Calculated properties

Q: What does r²SCAN give for a 2D form of Ga3TeSeS (+0.75% in-plane biaxial strain)?
A: The strain-induced change in total energy is 0.908 meV/atom, the average in-plane stress (tensile positive) is 0.708 N/m and the directionally averaged hole effective mass (harmonic mean) is 2.821 m_0.

Task: estimate the PET-OMAD-S (machine-learned potential) result for YScAl2N4 (space group Pmm2) ((100) biaxial strain, ε = -0.75%).
Answer: strain-induced change in total energy 1.904 meV/atom and ⟨σ∥⟩ (tension positive) -3.894 GPa

Q: What does EAM (force field) give for cubic Laves phase TaCo2 (ε_[001] = +1.2%, uniaxial)?
A: The strain-induced change in total energy is 0.897 meV/atom and the applied uniaxial stress (σ > 0 for tension) is 1.847 GPa.

Task: estimate the MACE-MPA-0+D3(BJ) (machine-learned potential) result for SnPtS4 (space group P2/m) ((001) biaxial strain, ε = -1.5%).
Answer: strain-induced change in total energy 2.851 meV/atom and ⟨σ∥⟩ (tension positive) -1.504 GPa